We ran rVV10 on PtSSe in P-3m1 and found that its atomic volume is 21 Å³/atom.

When a W substitutional on Nb (14-fold site) in Nb8V in I4/mmm (4.17% W doping) is calculated with HSE06, the density of electronic states g(E) within roughly 0.4 eV on either side of the Fermi level is 1.123 states/eV per atom.

When Cd2SSe in I41/amd is calculated with PBEsol, the density of electronic states g(E) within roughly 0.2 eV on either side of the Fermi level is 0.231 states/eV per atom.

We ran rVV10 on a neutral Mo-on-Te antisite (site 1 of 3) in Mo2STe3 in P-6m2 (48-atom supercell, referenced to the pure elements) (remark: doubtful) and found that its formation energy is 3.6 eV.

We ran PBEsol on a slab model of the (100) surface of Ti2Pt2In (thickness ≈ 7 Å, indices referred to the ordered cell, Au substituted for the outermost Pt) and found that its mean nearest-neighbour (NN) spacing is 2.631 Å, its vertical distance between the top and bottom atoms is 5.904 Å and its nearest-neighbour distance from a substitution site to the rest of the slab is 2.744 Å.

We ran PBEsol on the neutral Mg vacancy in Mg2HfGa5 in P-1 (supercell of 32 atoms) and found that its density of electronic states g(E) within roughly 0.4 eV on either side of the Fermi level is 0.368 states/eV per atom.

We ran LDA on the (1 0 1) surface plane of TaIr in I41/amd (10.6 Å slab) and found that its work function is 5.2 eV.

When a slab model of the (110) surface of GaN (about 8 Å thick, with aluminum in place of the outermost gallium) is calculated with PBEsol+SOC (remark: doubtful), the work function is 4.6 eV.

We ran r2SCAN on a (100) film of Rh3Pt7 (about 14 Å thick ({110} on the underlying cubic axes), with Pd for the outermost Pt) and found that its density of electronic states g(E) within roughly 0.2 eV on either side of the Fermi level is 1.809 states/eV per atom.

When a Sb substitutional on S in K2WO3S in P-1 (sublattice concentration 1/4) is calculated with HISS, the calculated largest gap near EF is 1.636 eV, the calculated ε(lowest unoccupied) − ε(highest occupied) is 1.579 eV, the total magnetic moment per cell is 1 μB and the largest local magnetic moment (spin contribution) is 0.364 μB.

When the (10-10) surface plane of CsMgBr3 in P63/mmc (13.1 Å slab) is calculated with r2SCAN, the ionization potential is 6.0 eV.

When a Ga substitutional on In in YCu4In in F-43m (sublattice concentration 1/4) is calculated with r2SCAN, the cell length a is 7.149 Å, the doped-site bond distance d_avg, averaged over the 16 nearest neighbours is 2.979 Å and the ΔV/V (per-atom volumes) is -1.291 %.